First-principles data

compound  symmetry  method  calculated smallest valence-to-conduction band gap at the same k-point [eV]
Zn3S2Se  Imm2  HSE06@PBE  3.133
TlGaTe2  I4/mcm  HSE06@PBE  0.585